Simulation summary

r²SCAN + T-matrix and Boltzmann transport run on C [#227], Be on a lattice site (Be_C), q = -2, defect density 1×10²⁰ cm⁻³, without phonon-carrier scattering (remark: this method missed its lab check on dopants that give free carriers) finished: relative decrease in lattice thermal conductivity κL at 300 K = 43 %, defect-induced thermal resistivity at 300 K = 0.32 m K/kW
r²SCAN + T-matrix and Boltzmann transport run on wurtzite GaN [#186], P-on-N substitution (P_N), direction-averaged, at a neutral defect density of 1e20 cm^-3 (remark: this method missed its lab check) finished: relative decrease in lattice thermal conductivity κL at 300 K = 32 %, defect-induced thermal resistivity at 300 K = 1.9 m K/kW
r²SCAN + T-matrix and Boltzmann transport run on 4H-SiC [P63mc], Mo on Si's site, 4H polytype, quasi-cubic (k) Si site, charge +2, no free-carrier scattering, 1e20 defects/cm³, averaged over directions (remark: this method missed its lab check on dopants that give free carriers; the defect's scattering is probably a little low) finished: relative decrease in lattice thermal conductivity κL at 300 K = 61 %, defect-induced thermal resistivity at 300 K = 3.7 m K/kW
HSE06 (partly with r²SCAN force constants) + T-matrix and Boltzmann transport run on GaInO4Zn [#160], Si-on-In substitution (Si_In), orientationally averaged, ordered configuration, 1×10²⁰ cm⁻³ defects in the +1 charge state, without scattering by free carriers (remark: the same calculation in r2SCAN missed its lab check on dopants that give free carriers; the defect's scattering is probably a little low; the real, disordered material conducts heat much less well; probably a little high, from the phonon mesh) finished: relative decrease in lattice thermal conductivity κL at 300 K = 12 %, defect-induced thermal resistivity at 300 K = 5.2 m K/kW
r²SCAN + T-matrix and Boltzmann transport run on Si-I, Pt on a lattice site (Pt_Si), defect charge +1, spin moment 1 μB, 1×10²⁰ defects per cm³, phonon-electron scattering not included (remark: this method missed its lab check on dopants that give free carriers; leaves out scattering by the defect's spin or reorientation; rough, as its electronic state depends on the k-points) finished: relative decrease in lattice thermal conductivity κL at 300 K = 74 %, defect-induced thermal resistivity at 300 K = 17 m K/kW
HSE06 (partly with r²SCAN force constants) + T-matrix and Boltzmann transport run on zinc-blende BP [F-43m], Sb on P's site, neutral, 1e20 defects/cm³ (remark: the same calculation in r2SCAN missed its lab check) finished: relative decrease in lattice thermal conductivity κL at 300 K = 69 %, defect-induced thermal resistivity at 300 K = 4.2 m K/kW
HSE06 (partly with r²SCAN force constants) + T-matrix and Boltzmann transport run on c-BN, H interstitial (H_i), q = -1, defect density 1×10²⁰ cm⁻³, without phonon-carrier scattering (remark: the same calculation in r2SCAN missed its lab check on dopants that give free carriers; the defect's scattering is probably a little low) finished: relative decrease in lattice thermal conductivity κL at 300 K = 48 %, defect-induced thermal resistivity at 300 K = 1.0 m K/kW
HSE06 (partly with r²SCAN force constants) + T-matrix and Boltzmann transport run on cubic In2O3, Si-on-In substitution (Si_In), In position of site symmetry S6, defect charge +1, defect density 1E20/cm³, electron-phonon scattering not included (remark: the same calculation in r2SCAN missed its lab check on dopants that give free carriers; the defect's scattering is probably a little low) finished: relative decrease in lattice thermal conductivity κL at 300 K = 7.3 %, defect-induced thermal resistivity at 300 K = 6.2 m K/kW
PBEsol (partly with r²SCAN force constants) + T-matrix and Boltzmann transport run on beta-Ga2O3 [C2/m], Cr on Ga's site, octahedral Ga site, neutral, 3 unpaired electrons, 1e20 defects/cm³, averaged over directions (remark: the same calculation in r2SCAN missed its lab check; leaves out scattering by the defect's spin or reorientation; probably a little high, from the phonon mesh) finished: relative decrease in lattice thermal conductivity κL at 300 K = 2.6 %, defect-induced thermal resistivity at 300 K = 1.6 m K/kW
r²SCAN + T-matrix and Boltzmann transport run on B1 MgO, Er-on-Mg substitution (Er_Mg), q = +1, defect density 1×10²⁰ cm⁻³, without phonon-carrier scattering (remark: this method missed its lab check on dopants that give free carriers; the defect's scattering is probably a little low) finished: relative decrease in lattice thermal conductivity κL at 300 K = 32 %, defect-induced thermal resistivity at 300 K = 8.6 m K/kW